At the G0W0@r²SCAN (with r²SCAN's spin-orbit coupling added) level, Lu2ZrO5 (space group Cmcm) shows a theoretical least direct gap by G0W0 with spin-orbit coupling of 6.30 eV and a theoretical excess of the least direct gap over the band gap by G0W0 with spin-orbit coupling of 0.20 eV. At the G0W0@r²SCAN (with r²SCAN's spin-orbit coupling added) level, Lu3Sb5O12 (space group I-43m) shows a theoretical least direct gap by G0W0 with spin-orbit coupling of 4.90 eV and a theoretical excess of the least direct gap over the band gap by G0W0 with spin-orbit coupling of 0.02 eV. At the G0W0@r²SCAN (with r²SCAN's spin-orbit coupling added) level, phoenicochroite (lead chromate oxide) shows a theoretical least direct gap by G0W0 with spin-orbit coupling of 3.68 eV and a theoretical excess of the least direct gap over the band gap by G0W0 with spin-orbit coupling of 0.23 eV. According to G0W0@r²SCAN (with r²SCAN's spin-orbit coupling added), InZnON (space group Pca21) has a theoretical least direct gap by G0W0 with spin-orbit coupling of 1.29 eV and a theoretical excess of the least direct gap over the band gap by G0W0 with spin-orbit coupling of 0.03 eV. At the G0W0@r²SCAN (with r²SCAN's spin-orbit coupling added) level, AlHg2AgSe4 (space group I-42m) shows a theoretical least direct gap by G0W0 with spin-orbit coupling of 0.94 eV and a theoretical excess of the least direct gap over the band gap by G0W0 with spin-orbit coupling of 0.00 eV. At the G0W0@r²SCAN (with r²SCAN's spin-orbit coupling added) level, LuOF (space group P21/c) shows a theoretical least direct gap by G0W0 with spin-orbit coupling of 7.32 eV and a theoretical excess of the least direct gap over the band gap by G0W0 with spin-orbit coupling of 0.07 eV. At the G0W0@r²SCAN (with r²SCAN's spin-orbit coupling added) level, HfSc2O5 (space group Pnma) shows a theoretical least direct gap by G0W0 with spin-orbit coupling of 4.96 eV and a theoretical excess of the least direct gap over the band gap by G0W0 with spin-orbit coupling of 0.00 eV. At the G0W0@r²SCAN (with r²SCAN's spin-orbit coupling added) level, bixbyite In2O3 (space group Ia-3) shows a theoretical least direct gap by G0W0 with spin-orbit coupling of 2.85 eV and a theoretical excess of the least direct gap over the band gap by G0W0 with spin-orbit coupling of 0.00 eV. At the G0W0@r²SCAN (with r²SCAN's spin-orbit coupling added) level, chalcopyrite lithium aluminum telluride shows a theoretical least direct gap by G0W0 with spin-orbit coupling of 3.52 eV and a theoretical excess of the least direct gap over the band gap by G0W0 with spin-orbit coupling of 0.00 eV. According to G0W0@r²SCAN (with r²SCAN's spin-orbit coupling added), barium magnesium fluoride (BaMgF4) (space group Cmc21) has a theoretical least direct gap by G0W0 with spin-orbit coupling of 11.55 eV and a theoretical excess of the least direct gap over the band gap by G0W0 with spin-orbit coupling of 0.00 eV. According to G0W0@r²SCAN (with r²SCAN's spin-orbit coupling added), AlIn2N3 (space group Cmc21) has a theoretical least direct gap by G0W0 with spin-orbit coupling of 2.20 eV and a theoretical excess of the least direct gap over the band gap by G0W0 with spin-orbit coupling of 0.00 eV. At the G0W0@r²SCAN (with r²SCAN's spin-orbit coupling added) level, PZT 50/50 (Pb2ZrTiO6) (space group P4mm) shows a theoretical least direct gap by G0W0 with spin-orbit coupling of 3.86 eV and a theoretical excess of the least direct gap over the band gap by G0W0 with spin-orbit coupling of 0.26 eV.